* As vacancy with 2 added F near the interface of Al₂O₃ on Ga-terminated GaAs(001), 1.7 Å into the GaAs from interface 1, the upper cation-terminated (001) face of GaAs against Al2O3: HSE06 (remark: one site in one model; the defect moves or rebonds away from this site; not checked against measurements) binding energy (positive if bound) relative to 2 separate atoms of interstitial F 8.4 Å into the GaAs (Fermi level at the CBM of GaAs) 2.67 eV